Computed values

1. the gas-phase ion-pair formation e⁻ + InMe(NMe2) → In(NMe2)⁺ + CH3⁻ + e⁻: B2GP-PLYP-D3(BJ)//ωB97X-D3(BJ) (remark: not checked against measurements) thermochemical threshold at 0 K 7.59 eV
2. reactant complex of the gas-phase insertion Pt(CH3)2(cod) + SiF2 → Pt(SiF2CH3)(CH3)(cod), singlet; cod: 1,5-cyclooctadiene: PW6B95-D3(BJ)//ωB97X-D3(BJ) (remark: not checked against measurements) enthalpy relative to the separated reactants at 298 K -59.3 kJ/mol
3. hexagonal silicon carbide (No. 186), In substituting for Si at the C-core basal-plane 90° Shockley partial, 4H polytype, Burgers vector 1/3⟨1-100⟩, line along ⟨11-20⟩, glide plane (0001), core structure: glide set, with the double-period reconstruction, one defect per 12.3 Å of line: DFT-r2SCAN nearest-neighbor distance of In at the dislocation core, charge state -1 2.15 Å, Löwdin charge on In at the dislocation core in charge state -1 0.69 e, lowest-energy site to core center distance (q = -1) 3.5 Å, percentage excess in Voronoi volume, in the pristine core, at its preferred site in charge state -1 6.5 %
4. oxygen vacancy (V_O) in amorphous indium zinc oxide with In:Zn = 1:3, simulation cell of 153 atoms, sample ID 4, Fermi level at the conduction band bottom, energies vs. ½O2: DD-PBE0 (remark: a learned potential made the glass; not checked against measurements) sum of the lowest formation energy and the long-range migration barrier, charge +2 3.89 eV
5. gas-phase oxidative-addition pathway from Ni(CO)3 + CH4 to NiH(CH3)(CO)3: ωB97X-D3(BJ) (remark: a species has a lower, rearranged form; the path may end in a higher isomer of the product) Hirshfeld atomic charge q(Ni) in the product -0.01 e
6. H-covered AlN(0001)-2×2 with N adatoms, neutral Y atom on Al's site, slab area 1.00 nm² per cell: HSE06-D3(BJ)//r²SCAN+rVV10 (remark: its k-points omit Γ, so the gap may be too wide) calculated gap of the thin slab with its surface states (with Y in the third atomic layer) 5.11 eV, highest occupied level of the slab (with Y in the third atomic layer, relative to vacuum) -6.79 eV, lowest unoccupied level of the slab (with Y in the third atomic layer, relative to vacuum) -1.68 eV, calculated gap of the thin slab with its surface states (with Y in the fifth atomic layer) 5.02 eV, highest occupied level of the slab (with Y in the fifth atomic layer, relative to vacuum) -6.78 eV, lowest unoccupied level of the slab (with Y in the fifth atomic layer, relative to vacuum) -1.76 eV
7. aqueous conversion of H3PO4 and GaCl2(NH2)(H2O) into NH3 and P(O)(OH)2(OGaCl2(H2O)), undissociated species, c = 1 mol/L, pure H2O as implicit solvent only: LC-ωPBE-D3(BJ)/SMD//B3LYP-D4 (remark: checked against only a few measurements) Gibbs free energy of reaction at 25 °C 22.8 kJ/mol
8. transition state for H penetration into the Ir(100) surface, H areal density 1.7 nm⁻², path endpoints: lowest-energy sites on the surface and up to 2.15 Å below it: rev-vdW-DF2 (remark: the real surface reconstructs, unlike this one) lower transverse-mode frequency of hydrogen in the rigid-lattice approximation 1251 cm-1, higher of the two H vibrational frequencies perpendicular to the path (host atoms fixed) 1706 cm-1
9. amorphous HfO2 with 6.7 OH per nm², bis(cyclopentadienyl)dimethylhafnium adsorbed on a full inhibitor layer of acetic acid (bound by AcOH + OH* → C2H3O2* + H2O; 6.7 per nm²), 1.19 nm² cell: rev-vdW-DF2//r²SCAN+rVV10 (remark: not checked against measurements; one patch of a glass that a learned potential made) energy change on adsorption of the intact molecule (negative if bound) -0.71 eV
10. monoclinic IGZO (No. 10), Al replacing Ga adjacent to F in an interstitial position (Al_Ga–F_i), Ga and Zn ordered in rows, charge +2, spin 3/2, about C1 symmetry, nucleus: O with 1 Ga at 1.91 Å and 2 Zn at 2.04 Å, 5.87 Å from the atom with the most spin: DD-PBE0 on HSE06 geometries ¹⁷O isotropic hyperfine coupling constant -17.1 MHz, A_dip(¹⁷O) (A∥ = A_iso + 2A_dip) -36.5 MHz, ¹⁷O nuclear quadrupole coupling e²Qq/h -10.4 MHz, atomic spin population (Voronoi partitioning) 0.695 electrons
11. antipolar o-Hf0.5Zr0.5O2 (Pbca) containing 12.5% Al and 6.25% Si on a cation basis plus compensating V_O on 3.12% of the O sublattice, unstressed, disorder represented by a single Hf13Zr13Al4Si2O62 quasirandom cell: DFT (LDA) (remark: not checked against measurements) min(a_pc, b_pc, c_pc) 4.908 Å, second-longest pseudocubic lattice parameter 5.010 Å, longest pseudocubic lattice constant 5.108 Å
12. cubic scandium(III) oxide, Ti replacing Sc (Ti_Sc), at the 8a Wyckoff position with 6 O nearest neighbours, average distance 2.12 Å: DD-RSH-CAM (remark: this method missed its lab check on levels) spectral width of the emission at room temperature (h⁺ capture, initial q = 0) 0.78 eV
13. gas-phase reaction [Ca(acac)2]2 → 2 Ca(acac)2, acac: acetylacetonato: a collision-limit estimate on PBE0-D3(BJ) (remark: not checked against measurements) upper limit of log10 k∞ (k∞ in s⁻¹) at 200 °C 1.1, upper limit of log10 k∞ (k∞ in s⁻¹) at 300 °C 4.3, upper limit of log10 k∞ (k∞ in s⁻¹) at 400 °C 6.5
14. gas-phase reaction InH2(NHMe) → InH + MeNH2: transition-state theory on r²SCAN-D4//PBE0-D3(BJ) (remark: not checked against measurements) common logarithm of the unimolecular rate coefficient in the high-pressure limit (s⁻¹), 200 °C -6.5, common logarithm of the unimolecular rate coefficient in the high-pressure limit (s⁻¹), 300 °C -3.0, common logarithm of the unimolecular rate coefficient in the high-pressure limit (s⁻¹), 400 °C -0.5
15. a-Al2O3 (7.2 OH/nm²), surface O atom (bonded to 3 Al; accepting an H bond from O; 2.9 Å below the adsorbate-free surface's top heavy atom) beside intact adsorbed GaCl3, adsorption density 0.90 nm⁻²: PBEsol ΔSCF on r²SCAN+rVV10 geometries (remark: its lab check passed, but had no case like this; one small patch, and a learned potential made the glass; the surface is metastable, as it has a lower form; a bond of the surface opens) BE(O 1s) relative to E_vac of the surface prior to adsorption (single-line experimental calibration) 535.99 eV, O 1s chemical shift referenced to the substrate's own O 1s line -0.06 eV
16. monoclinic P21/c ZrO2 doped with 12.5% Te on the cation sites, unstressed, disorder represented by a single Zr28Te4O64 quasirandom cell: r²SCAN+rVV10 (remark: not checked against measurements) ΔE relative to the polar Pca2_1 phase -30.1 meV per formula unit
17. amorphous In-Ga-Zn oxide (In:Ga:Zn = 1:1:4), Zn atom (neighbours O at 1.88, 1.91 and 1.93 Å; nearest metal Zn at 2.87 Å; 2.27 Å from the defect) at an O vacancy (charge +1; the missing O was bonded to 4 Zn; nearest metals Zn at 1.9 Å, Zn at 2.1 Å, Zn at 2.3 Å, Zn at 3.1 Å and In at 3.5 Å): DFT-r2SCAN (remark: not checked against measurements; a learned potential made the glass; the isotropic part lacks core polarization; this form is never the stable one in HSE06) ⁶⁷Zn isotropic hyperfine parameter A_iso 8.7 MHz, principal value of A(⁶⁷Zn) with the smallest magnitude 3.9 MHz, intermediate-magnitude principal value of the ⁶⁷Zn hyperfine tensor 8.0 MHz, principal ⁶⁷Zn HFCC (largest in magnitude) 14.2 MHz
18. diamond cubic Si (Fd-3m), interstitial Os, charge -1, spin 1/2, about D2d symmetry, nucleus: Si with 4 Si at 2.35 to 2.36 Å, 5.95 Å from the atom with the most spin, mean of 4 alike: DFT-HSE06 (remark: the isotropic part lacks core polarization) ²⁹Si isotropic hf coupling (A_xx + A_yy + A_zz)/3 3.64 MHz, axial component b of the ²⁹Si hyperfine tensor (A∥ = a + 2b) -0.22 MHz
19. uncovered (111) face of CoSi2 with a terminal silicon–cobalt–silicon trilayer, C atom (bonded to O, and to Co of the surface) of intact adsorbed CO, adsorption density 0.91 nm⁻²: r²SCAN ΔSCF on r²SCAN+rVV10 geometries (remark: not checked against measurements) C 1s core-electron binding energy shift (ΔCEBE) relative to C bound to O in an isolated CO molecule once the adsorbate-free substrate's work function is added -5.05 eV, initial-state component of the C 1s binding energy shift with respect to C bound to O in gaseous CO, vacuum-referenced by adding the adsorbate-free surface's work function 0.92 eV, final-state term of ΔBE(C 1s) vs. C bonded to O in gas-phase CO, after adding the work function Φ of the adsorbate-free surface -5.97 eV
20. (Li, Si)-codoped w-AlN with Li on 4.17% and Si on 8.33% of cation sites, zero stress, single Al42Si4Li2N48 SQS, monodomain state: DFT (LDA) (remark: not checked against measurements) piezoelectric tensor element e33 1.63 C/m², piezoelectric tensor element e31 -0.64 C/m², piezoelectric tensor element e15 -0.35 C/m², e31,eff of a substrate-clamped thin film -1.13 C/m²
21. O in place of one Ti atom 3.1 Å below the Si/Ti-terminated TiSi(210) surface, axes b < c < a, O relaxes off the site: rev-vdW-DF2 Δz of O from the topmost clean-surface atoms (positive outward) -2.17 Å, deviation of the oxygen atom from the regular lattice position 1.67 Å, distance between O and the closest Si atom 1.83 Å, distance between O and the closest Ti atom 2.02 Å, partial charge on O from Bader analysis -1.40 e, maximum relaxation distance of any host atom 0.41 Å
22. amorphous ternary oxide containing gallium and zinc in a mole ratio of 1 to 5, O atom (bonded to 5 Zn; 3.43 Å from the defect) at interstitial H (charge -1; as H on metal; nearest metals Ga at 1.6 Å, Zn at 2.0 Å, Zn at 2.8 Å, Zn at 2.9 Å and Zn at 3.1 Å): HSE06 on r²SCAN geometries (remark: such values missed their lab check; a learned potential made the glass; usually not the lowest form at this charge; includes a lasting rearrangement of the glass; the sign means little, as η is near 1) ¹⁷O NMR quadrupolar coupling parameter C_Q 1.75 MHz
23. hexagonal boron nitride (No. 187): rev-vdW-DF2 maximum phonon frequency without LO-TO splitting 1456 cm-1, ZPE 0.153 eV atom⁻¹, lattice vibrational entropy at T = 298 K per mol of formula units 14.8 J/(mol K)
24. gaseous InMe(OH2), name: aqua(methyl)indium: r²SCAN-D4//ωB97X-D3(BJ) (remark: not checked against measurements) IP_vert 6.97 eV, adiabatic IE 6.64 eV, EA (adiabatic, anion made up of loosely associated fragments) 0.35 eV, E(neutral) − E(anion) at the optimised anion geometry (weakly bound fragments) 0.61 eV
25. amorphous phase of In-Ga-Zn-O with 4:2:3 cation stoichiometry, Zn atom (bonded to 5 O; 2.22 Å from the defect) at interstitial H (charge -1; as a hydroxyl; nearest metals Ga at 2.2 Å, Zn at 2.2 Å, Ga at 2.5 Å, Zn at 2.6 Å and In at 3.1 Å): HSE06 on r²SCAN geometries (remark: such values missed their lab check; a learned potential made the glass; metals trap two of the electrons, and in HSE06 such forms are almost never as stable as charge +1; includes a lasting rearrangement of the glass) ⁶⁷Zn NQCC (C_Q) 26.8 MHz
26. isolated slab with 6 metal-atom layers built from bulk ferroelectric Pca21 ZrO2 in the (100) orientation, polar c axis, 1×2 supercell, clean surfaces: r²SCAN+rVV10 (remark: this method missed its lab check) cation interlayer relaxation Δd_1,2 vs. bulk (counted from the surface inward, top and bottom averaged) 1.3 %, cation interlayer relaxation Δd_2,3 vs. bulk (counted from the surface inward, top and bottom averaged) 0.9 %, cation interlayer relaxation Δd_3,4 vs. bulk (counted from the surface inward, top and bottom averaged) 0.6 %
27. CH2NCH2 adsorbed on the (111) facet of NiSi2 with Si as the terminating layer: r²SCAN+rVV10//rev-vdW-DF2 (remark: the same calculation in rev-vdW-DF2 missed its lab check) formation energy relative to CH4(g), NH3(g) and H2(g) 2.41 eV
28. amorphous Si4O5N2, one H2O molecule, at one cell's bottleneck, in a ring of 8 Si, 4 N and 4 O atoms, centred 1.59 Å from the nearest atom of the undisturbed glass, closest contact H to O 1.38 Å: transition-state theory on r²SCAN+rVV10 (remark: not checked against measurements; a learned potential made the glass; may hold only below about 10^2 Pa; for the intact gas, which may also react with the glass; uncertain by an order of magnitude or more; a real film may be far more permeable) log10 of that cell's dilute-gas permeability in mol/(m s Pa) at 25 °C -33.0
29. an isolated pair of neutral He atoms, lowest electronic state found, spin-unrestricted: scalar-relativistic r²SCAN N↑ − N↓ at 1.8 Å separation 0.00, N↑ − N↓ at 2 Å separation 0.00, N↑ − N↓ at 2.2 Å separation 0.00
30. gaseous SeCl(NEt2): PBE0-D3(BJ) R(Se-Cl), central atom-ligand 2.228 Å, R(Se-N), central atom-ligand 1.781 Å, IAO atomic charge at the Se center 0.41 e, Bader partial charge on the Se centre 0.69 e
31. cubic gold (No. 225), Ni solute–vacancy exchange jump into a neighboring Au site, jump vector (0, 0.5, 0.5) in fractional coordinates, jump length 2.92 Å: RPBE (remark: not checked against measurements; sensitive to the k-points; not relaxed in its magnetic state) migration barrier 0.66 eV
32. O vacancy near the interface of HfO2/SiO2 on Si(001), 1.6 Å into the amorphous HfO2 from interface 2, the first interface of SiO2 with HfO2, at a site bonded to 3 Hf, Fermi level at the VBM of Si, against O2 molecules: HISS (remark: one site in one model; not checked against measurements) ΔE_f, charge state +1 4.22 eV, ΔE_f, charge state -1 8.10 eV